Task: estimate the HSE06-D3(BJ)//r2SCAN+rVV10 result for the reaction N-H* + SnCl4 → N-SnCl3* + HCl on a-Si2N2O (NH2: 1.7 nm⁻², OH: 3.4 nm⁻², NH: 3.4 nm⁻²) (1.18 nm² cell) (remark: r2SCAN+rVV10 missed its lab check on barriers; a higher saddle may lie on the way; its edge-sharing tetrahedra may be unusually reactive; one patch of a glass that a learned potential made; the slab has a lower form).
Answer: E_TS − E_IS, with the adsorbed state as initial state (IS) 0.88 eV and apparent activation energy relative to the separated reactants -0.49 eV

Task: estimate the r2SCAN+rVV10 result for the reaction O-Hf(C5H5)(NMe2)2* → O-HfH(C5H5)(NMe2)* + MeN=CH2 (β-hydride elimination; following O-H* + HfCp(NMe2)3 → O-Hf(C5H5)(NMe2)2* + HNMe2; the grafted Hf is bonded to one O of the surface) on α-cristobalite SiO2(101) surface with a single-silanol density of 4.9 nm⁻² (1.63 nm² cell) (remark: not checked against measurements; a lower path may exist).
Answer: activation barrier 2.11 eV, reverse activation energy from the adsorbed products 0.38 eV and overall energy barrier including desorption (largest rise from any state to a later one) 2.43 eV

Task: estimate the HSE06-D3(BJ)//r2SCAN+rVV10 result for the etch step (*Si)3SiF + HCl(g) → (*Si)2SiClF + *SiH (HCl breaking the Si-Si back bond) on Si(111) terminated with one H per outermost Si atom (1.15 nm² cell) (remark: r2SCAN+rVV10 missed its lab check on barriers).
Answer: forward activation barrier starting from the adsorbed reactant 1.91 eV, E_TS relative to the separated reactants 1.66 eV and activation barrier in the reverse direction 1.80 eV

Task: estimate the rev-vdW-DF2//r2SCAN+rVV10 result for the reaction O-H* + SnCl4 → O-SnCl3* + HCl on amorphous HfO2 surface with an OH density of 6.7 nm⁻² (1.19 nm² cell) (remark: r2SCAN+rVV10 missed its lab check on barriers; a lower path may exist; one patch of a glass that a learned potential made; the saddle may be that of another motion).
Answer: E_TS − E_IS, with the adsorbed state as initial state (IS) 1.35 eV and apparent activation energy relative to the separated reactants -0.40 eV

Task: estimate the r2SCAN+rVV10 result for the reaction BH3(g) → BH2* + H* (dissociative adsorption) at neighbouring atoms of two dimers in one row (bare Ge and bare Ge) on clean Si(001) 2×1 (2.36 nm² cell) (remark: this method missed its lab check on barriers; a higher saddle may lie on the way).
Answer: surface reaction barrier from the adsorbed reactant, E_act 1.05 eV, TS energy vs. separated reactants -0.82 eV and ΔE‡_rev 0.32 eV

Q: What does HSE06-D3(BJ)//r2SCAN+rVV10 give for the reaction Ru(chd)(CO)2* + H2 → RuH(CO)2(chd·H)* (and then RuC8H10O2 leaves to the gas) on amorphous Si3N4 with 4.3 NH2 and 4.3 NH per nm², carrying the product of Ru(chd)(CO)3 → Ru(chd)(CO)2* + CO (1.16 nm² cell) (remark: not checked against measurements; its edge-sharing tetrahedra may be unusually reactive; one patch of a glass that a learned potential made; the slab has a lower form)?
A: The E_TS − E_IS, with the adsorbed state as initial state (IS) is 0.85 eV, the apparent activation energy relative to the separated reactants is 0.67 eV, the reaction energy from the separated reactants to the adsorbed products is -0.15 eV, the energy of the separated products relative to the separated reactants is 0.67 eV and the reaction energy for desorption of the gaseous product is 0.82 eV.

Q: What does rev-vdW-DF2//r2SCAN+rVV10 give for the reaction Hf(NEtMe)4 → Hf(NEtMe)3* + NEtMe* (Hf(NEtMe)4 = tetrakis(ethylmethylamido)hafnium) on amorphous Al2O3 with 7.2 OH per nm² (2.22 nm² cell) (remark: r2SCAN+rVV10 missed its lab check on barriers; includes a surface proton's move; one patch of a glass that a learned potential made; the slab has a lower form)?
A: The E_TS − E_IS, with the adsorbed state as initial state (IS) is 0.88 eV.

Q: What does optB88-vdW//r2SCAN+rVV10 give for the reaction MoCl5 → MoCl4* + Cl* on clean copper (111) surface (0.88 nm² cell) (remark: r2SCAN+rVV10 missed its lab check on barriers)?
A: The E_TS − E_IS, with the adsorbed state as initial state (IS) is 0.24 eV and the apparent activation energy relative to the separated reactants is -2.44 eV.

Task: estimate the r2SCAN+rVV10 result for the etch step (*Ge)2(*GeH)GeH + HCl(g) → (*Ge)2(*GeH)GeCl + H2(g) (HCl replacing H) on Ge(100)-(2×1), with one H on each dimer atom (1.28 nm² cell) (remark: this method missed its lab check on barriers).
Answer: E(TS) − E(adsorbed reactants) 1.14 eV, E_TS (relative to separated reactants) 0.93 eV, reverse activation energy relative to the adsorbed products 1.67 eV and overall energy barrier (largest increase from any state to a subsequent one, including desorption) 1.14 eV

Task: estimate the rev-vdW-DF2//r2SCAN+rVV10 result for the reaction H2(g) + CH3* → H* + CH4(g) (exchange with a surface group; the molecule's H atom bonds to the surface group's C atom, and the rest of the molecule stays on the surface) at a surface Ga atom on otherwise clean GaAs(110) surface (a neighbouring As bears H, 1.35 nm² cell) (remark: not checked against measurements).
Answer: surface reaction barrier from the adsorbed reactant, E_act 1.37 eV, TS energy vs. separated reactants 1.31 eV, reverse activation energy from the adsorbed products 1.50 eV and overall energy barrier including desorption (largest rise from any state to a later one) 1.37 eV

Q: What does rev-vdW-DF2 on r2SCAN+rVV10 geometries give for the reaction Ge-O + H2O → Ge-OH + H-O of one molecule with one Ge-O bond in a-GeO2 (at one 1.76 Å bond picked as typical, with the attacked Ge bonded to 4 O, and the leaving O to 2 Ge at an angle of 126° to the bond) (remark: barely checked against measurements; a learned potential made the glass; other bonds change too; probably about 0.2 eV too low, to judge by coupled cluster on molecules; the highest of 2 saddles; includes the molecule's move from another atom, where it may react more easily)?
A: The E_TS − E(lowest state of the molecule beside the bond) is 1.44 eV.

Q: What does rev-vdW-DF2//r2SCAN+rVV10 give for the reaction MoO2Br2 → MoO2Br* + Br* on a-MoO3 with 4.1 OH/nm² (Mo native oxide model) (1.46 nm² cell) (remark: r2SCAN+rVV10 missed its lab check on barriers; from a constrained structure, not a true saddle; one patch of a glass that a learned potential made)?
A: The E_TS − E_IS, with the adsorbed state as initial state (IS) is 0.47 eV and the apparent activation energy relative to the separated reactants is -0.33 eV.